According to DFT-HSE06, a Hg-for-Ga substitution (Hg(Ga)) in Zr4GaSb (No. 124) (sublattice concentration 1/4) (remark: doubtful: it includes the strain energy of another functional's geometry) has a substitution energy of 1.48 eV.
According to MS1, a substitutional Ru impurity (Ru(Fe)) in epsilon-Fe (sublattice concentration 1/36) (remark: doubtful: it includes the strain energy of another functional's geometry) has a substitution energy of -5.58 eV.
At the PET-OMat-S (machine-learned potential) level, a Bi-for-Ta substitution (Bi(Ta)) in TaS2 (No. 166) (sublattice concentration 1/8) (remark: doubtful: it includes the strain energy of another functional's geometry) shows a substitution energy of 3.88 eV.
According to vdW-DF2, a Zn-for-Pt substitution (Zn(Pt)) in RuPtNiAl3 (No. 99) (sublattice concentration 1/4) (remark: doubtful: it includes the strain energy of another functional's geometry) has a substitution energy of 1.93 eV.